Computed values

Task: estimate the r2SCAN result for tetragonal MgPt2In (P4/mmm, No. 123).
Answer: width of the hyperbolic frequency range 0.00 eV

Q: What does r2SCAN+rVV10 give for triclinic BaAg2GeSe3S (P1, No. 1)?
A: The √⟨u_a²⟩ of Ge at 298 K is 0.102 Å, the √⟨u_b²⟩ of Ge at 298 K is 0.105 Å, the Ge c-axis RMS displacement at 298 K is 0.103 Å, the √⟨u_a²⟩ of Se at 298 K is 0.121 Å, the √⟨u_b²⟩ of Se at 298 K is 0.118 Å and the Se c-axis RMS displacement at 298 K is 0.118 Å.

Task: estimate the HSE06 with spin–orbit coupling result for mobile electrons in tetragonal chalcocite (dicopper sulfide).
Answer: thermoelectric power (TEP) at 300 K with doping of 1e+18 per cubic centimetre -333 uV/K, thermoelectric power (TEP) at 300 K with doping of 1e+19 per cubic centimetre -154 uV/K and thermoelectric power (TEP) at 300 K with doping of 1e+20 per cubic centimetre -64 uV/K

Task: estimate the r2SCAN+U result for a random alloy of Ni0.75Zn0.25O (Fm-3m).
Answer: total spin moment per atom 0.00 μ_B/atom

Task: estimate the r2SCAN+rVV10 with HSE06 band edges result for a La substitutional on Ca (La_Ca) in monoclinic Ca6Sb2AsP (P2_1/c, No. 14) (site 4e at 0.14 0.19 0.44, in the growth that favours it most) (remark: further charges may be stable).
Answer: formation energy at the VBM for charge state -1 3.02 eV

Q: What does r2SCAN with spin–orbit coupling give for SrCoPdGe2 (I-4m2)?
A: The μ_orb of Co (spins ∥ c) is 0.071 μ_B.

Task: estimate the r2SCAN with HSE06 band edges result for a vacant O site (Va_O) in monoclinic strontium metaniobate (SrNb2O6) (P2_1/c, No. 14) (site 4e at 0.25 0.14 0.37) (remark: further charges may be stable).
Answer: charge-state transition level (+/2+) under the CBM 0.32 eV

Task: estimate the r2SCAN+U result for monoclinic MgFeP4O12 (C2/c, No. 15) (at 300 K).
Answer: frequency ω at which the normalized cumulative κ_L of 100 nm grains reaches 50% 71 cm^-1 and frequency ω at which the normalized cumulative κ_L of 100 nm grains reaches 90% 259 cm^-1

Task: estimate the r2SCAN+rVV10 result for monoclinic HgBeTe2 (Cm, No. 8).
Answer: one-dimensional r.m.s. amplitude of vibration of mercury atoms at 298 K 0.159 Å, one-dimensional r.m.s. amplitude of vibration of beryllium atoms at 298 K 0.120 Å and one-dimensional r.m.s. amplitude of vibration of tellurium atoms at 298 K 0.113 Å

Q: What does r2SCAN give for the LaNbO4/GaN insulator-semiconductor interface (remark: a learned potential made the glass)?
A: The gate insulator density ρ_ins is 5.164 g/cm³ and the ion-clamped dielectric constant of the insulator is 4.076.

Q: What does r2SCAN with HSE06 band edges give for interstitial Ti (Ti_i) in baddeleyite-type titanium(IV) oxide (P2_1/c, No. 14) (in the growth that favours it most) (remark: further charges may be stable)?
A: The defect formation energy at mid-gap is 0.29 eV.

Task: estimate the r2SCAN with spin–orbit coupling result for tetragonal ScNb4Mn5 (P4/mmm, No. 123).
Answer: μ_orb of Sc (spins ∥ c) 0.004 μ_B